First-principles data

| Crystal | Symmetry | Case | Theory | Remark | μ_Au in the PAW sphere at defect charge state q = -2 [Bohr magnetons] |
|---|---|---|---|---|---|
| HfO2 | Pca21 | Au on Hf's site | r²SCAN | the spin is unsure | 0.53 |